Crystal & Space group & Functional & Remark & Result \\
\hline
Ga$_2$O$_5$Zn$_2$ & R3m, No. 160 & MACE-MPA-0+D3(BJ) (machine-learned potential) & - & elastic constant C44 49.68 GPa; Poisson's ratio (Hill average) 0.368; longitudinal speed of sound in a polycrystal 6.282 km/s; transverse speed of sound in a polycrystal 2.872 km/s; elastic Debye temperature 430.6 K \\
SnZn$_2$ & Fm$\bar{3}$m, No. 225 & HSE06 & - & elastic constant C44 14.46 GPa; Poisson's ratio (Hill average) 0.418; longitudinal speed of sound in a polycrystal 3.209 km/s; transverse speed of sound in a polycrystal 1.207 km/s; elastic Debye temperature 145.6 K \\
F$_2$MgSr & R$\bar{3}$m, No. 166 & PET-MAD-S 1.6 (machine-learned potential) & - & elastic constant C44 29.95 GPa; Poisson's ratio (Hill average) 0.378 \\
In$_5$P$_4$Sb & I$\bar{4}$m2, No. 119 & PET-OMat-S (machine-learned potential) & - & elastic constant C44 34.12 GPa; Poisson's ratio (Hill average) 0.283; Vickers hardness (empirical estimate) 3.996 GPa; longitudinal speed of sound in a polycrystal 4.262 km/s; transverse speed of sound in a polycrystal 2.345 km/s; elastic Debye temperature 255.4 K \\
Al3PO7 & R3m & PET-OMat-S (machine-learned potential) & - & elastic constant C44 82.06 GPa; Poisson's ratio (Hill average) 0.283; longitudinal speed of sound in a polycrystal 9.388 km/s; transverse speed of sound in a polycrystal 5.163 km/s; elastic Debye temperature 784.2 K \\
C$_2$NVZr$_2$ & P$\bar{3}$m1, No. 164 & PET-OMAD-S (machine-learned potential) & - & elastic constant C44 193.3 GPa; Poisson's ratio (Hill average) 0.226; longitudinal speed of sound in a polycrystal 8.362 km/s; transverse speed of sound in a polycrystal 4.974 km/s; elastic Debye temperature 736.7 K \\
PdGaSn & F-43m & HSE03 & - & elastic constant C44 27.06 GPa; Poisson's ratio (Hill average) 0.377; longitudinal speed of sound in a polycrystal 3.871 km/s; transverse speed of sound in a polycrystal 1.719 km/s; elastic Debye temperature 212.5 K \\
Al$_7$As$_2$Sb$_5$ & R3m, No. 160 & PET-OMAD-S (machine-learned potential) & - & elastic constant C44 26.64 GPa; Poisson's ratio (Hill average) 0.271; Vickers hardness (empirical estimate) 4.449 GPa; longitudinal speed of sound in a polycrystal 4.771 km/s; transverse speed of sound in a polycrystal 2.675 km/s; elastic Debye temperature 294.4 K \\
Ag$_2$Ca$_4$CoCuN$_2$ & I4/mmm, No. 139 & SevenNet-l3i5 (machine-learned potential) & - & elastic constant C44 32.97 GPa; Poisson's ratio (Hill average) 0.262; longitudinal speed of sound in a polycrystal 4.850 km/s; transverse speed of sound in a polycrystal 2.753 km/s; elastic Debye temperature 340.6 K \\
Mg$_3$Se$_5$TeZn$_3$ & P3m1, No. 156 & PET-OMAD-S (machine-learned potential) & - & elastic constant C44 14.55 GPa; Poisson's ratio (Hill average) 0.346; longitudinal speed of sound in a polycrystal 4.136 km/s; transverse speed of sound in a polycrystal 2.008 km/s; elastic Debye temperature 229.2 K \\
In5P3Sb2 & I-4m2 & PBEsol & - & elastic constant C44 32.46 GPa; Poisson's ratio (Hill average) 0.298; Vickers hardness (empirical estimate) 3.853 GPa; longitudinal speed of sound in a polycrystal 4.117 km/s; transverse speed of sound in a polycrystal 2.207 km/s; elastic Debye temperature 239.2 K \\
BGa$_3$P$_4$ & P$\bar{4}$m2, No. 115 & MACE-MPA-0+D3(BJ) (machine-learned potential) & - & elastic constant C44 59.20 GPa; Poisson's ratio (Hill average) 0.298; Vickers hardness (empirical estimate) 6.675 GPa; longitudinal speed of sound in a polycrystal 6.175 km/s; transverse speed of sound in a polycrystal 3.312 km/s; elastic Debye temperature 422.4 K \\
Cu$_2$NiS$_4$Si & I$\bar{4}$2m, No. 121 & SevenNet-l3i5 (machine-learned potential) & not the ground state & elastic constant C44 37.11 GPa; Poisson's ratio (Hill average) 0.364; longitudinal speed of sound in a polycrystal 5.361 km/s; transverse speed of sound in a polycrystal 2.477 km/s; elastic Debye temperature 320.2 K \\
As$_4$GeMg$_2$Si & I$\bar{4}$, No. 82 & PET-OMat-S (machine-learned potential) & - & elastic constant C44 38.36 GPa; Poisson's ratio (Hill average) 0.283; longitudinal speed of sound in a polycrystal 4.916 km/s; transverse speed of sound in a polycrystal 2.704 km/s; elastic Debye temperature 307.5 K \\
Cu$_6$IrRh & P4/mmm, No. 123 & PET-OMat-S (machine-learned potential) & - & elastic constant C44 95.50 GPa; Poisson's ratio (Hill average) 0.373; longitudinal speed of sound in a polycrystal 4.591 km/s; transverse speed of sound in a polycrystal 2.067 km/s; elastic Debye temperature 298.7 K \\
Ti2MoAu & Fm-3m & HSE06 & - & elastic constant C44 74.57 GPa; Poisson's ratio (Hill average) 0.325; longitudinal speed of sound in a polycrystal 5.276 km/s; transverse speed of sound in a polycrystal 2.687 km/s; elastic Debye temperature 356.7 K \\
Al$_5$PSb$_4$ & R3m, No. 160 & vdW-DF2 & - & elastic constant C44 26.10 GPa; Poisson's ratio (Hill average) 0.235; Vickers hardness (empirical estimate) 4.344 GPa; longitudinal speed of sound in a polycrystal 4.787 km/s; transverse speed of sound in a polycrystal 2.819 km/s; elastic Debye temperature 299.5 K \\
Au$_5$GaSb & P4/mmm, No. 123 & MACE-MPA-0 (machine-learned potential) & - & elastic constant C44 19.44 GPa; Poisson's ratio (Hill average) 0.457; longitudinal speed of sound in a polycrystal 2.814 km/s; transverse speed of sound in a polycrystal 0.790 km/s; elastic Debye temperature 99.39 K \\
AsAu$_2$PSr$_2$ & P$\bar{6}$m2, No. 187 & PET-OMat-S (machine-learned potential) & - & elastic constant C44 26.64 GPa; Poisson's ratio (Hill average) 0.267; longitudinal speed of sound in a polycrystal 3.678 km/s; transverse speed of sound in a polycrystal 2.074 km/s; elastic Debye temperature 236.2 K \\
BiF$_6$K$_2$ & P$\bar{3}$m1, No. 164 & SevenNet-0 (machine-learned potential) & - & elastic constant C44 7.10 GPa; highest zone-centre vibration of the computed cell 449.4 cm⁻¹; Poisson's ratio (Hill average) 0.299; longitudinal speed of sound in a polycrystal 2.800 km/s; transverse speed of sound in a polycrystal 1.500 km/s; elastic Debye temperature 191.1 K \\
Al$_2$BaCaZn$_2$ & P$\bar{3}$m1, No. 164 & PET-OMAD-S (machine-learned potential) & - & elastic constant C44 19.77 GPa; Poisson's ratio (Hill average) 0.238; longitudinal speed of sound in a polycrystal 4.333 km/s; transverse speed of sound in a polycrystal 2.542 km/s; elastic Debye temperature 289.6 K \\
MgRh$_6$Si$_4$ & P$\bar{6}$m2, No. 187 & PET-MAD-S 1.6 (machine-learned potential) & - & elastic constant C44 84.51 GPa; Poisson's ratio (Hill average) 0.344; longitudinal speed of sound in a polycrystal 5.894 km/s; transverse speed of sound in a polycrystal 2.875 km/s; elastic Debye temperature 398.8 K \\
CoIr$_7$ & Fm$\bar{3}$m, No. 225 & PBEsol & - & elastic constant C44 252.9 GPa; largest spin moment on one atom 1.525 μB; Poisson's ratio (Hill average) 0.225; longitudinal speed of sound in a polycrystal 5.336 km/s; transverse speed of sound in a polycrystal 3.178 km/s; elastic Debye temperature 437.8 K \\
Cd$_5$SSe$_3$Te & R3m, No. 160 & SevenNet-l3i5 (machine-learned potential) & - & elastic constant C44 11.77 GPa; Poisson's ratio (Hill average) 0.358; longitudinal speed of sound in a polycrystal 3.409 km/s; transverse speed of sound in a polycrystal 1.605 km/s; elastic Debye temperature 172.4 K \\
Ni$_2$Si$_2$Sr & I4/mmm, No. 139 & MACE-MPA-0 (machine-learned potential) & - & elastic constant C44 56.64 GPa; Poisson's ratio (Hill average) 0.209; longitudinal speed of sound in a polycrystal 4.973 km/s; transverse speed of sound in a polycrystal 3.016 km/s; elastic Debye temperature 386.4 K \\
CaSr2As2 & P-3m1 & PET-MAD-S 1.6 (machine-learned potential) & - & elastic constant C44 31.76 GPa; Poisson's ratio (Hill average) 0.299; longitudinal speed of sound in a polycrystal 3.850 km/s; transverse speed of sound in a polycrystal 2.060 km/s; elastic Debye temperature 217.3 K \\
BaPtGaSn2 & I4mm & PET-OMat-S (machine-learned potential) & - & elastic constant C44 31.40 GPa; Poisson's ratio (Hill average) 0.290; longitudinal speed of sound in a polycrystal 3.420 km/s; transverse speed of sound in a polycrystal 1.860 km/s; elastic Debye temperature 208.6 K \\
Ir4Ga3Al & P4/mmm & PET-OMat-S (machine-learned potential) & - & elastic constant C44 83.36 GPa; Poisson's ratio (Hill average) 0.374; longitudinal speed of sound in a polycrystal 4.465 km/s; transverse speed of sound in a polycrystal 2.006 km/s; elastic Debye temperature 278.5 K \\
Fe$_3$GeZr$_8$ & P422, No. 89 & PET-OMat-S (machine-learned potential) & doubtful: it relaxed to a cell whose proportions differ from the given one's by over 8% & elastic constant C44 24.85 GPa; Poisson's ratio (Hill average) 0.384; longitudinal speed of sound in a polycrystal 4.363 km/s; transverse speed of sound in a polycrystal 1.894 km/s; elastic Debye temperature 237.9 K \\
P$_2$ScSi$_2$Zr & P4mm, No. 99 & PET-MAD-S 1.6 (machine-learned potential) & - & elastic constant C44 22.22 GPa; Poisson's ratio (Hill average) 0.303; longitudinal speed of sound in a polycrystal 6.464 km/s; transverse speed of sound in a polycrystal 3.439 km/s; elastic Debye temperature 442.3 K \\
MoN$_3$TiZr & P312, No. 149 & PET-OMat-S (machine-learned potential) & - & elastic constant C44 162.2 GPa; Poisson's ratio (Hill average) 0.271; longitudinal speed of sound in a polycrystal 8.007 km/s; transverse speed of sound in a polycrystal 4.491 km/s; elastic Debye temperature 673.4 K \\
B$_2$Ga$_5$InSb$_8$ & R3m, No. 160 & MACE-MPA-0 (machine-learned potential) & - & elastic constant C44 20.66 GPa; Poisson's ratio (Hill average) 0.307; Vickers hardness (empirical estimate) 3.478 GPa; longitudinal speed of sound in a polycrystal 3.884 km/s; transverse speed of sound in a polycrystal 2.049 km/s; elastic Debye temperature 225.7 K \\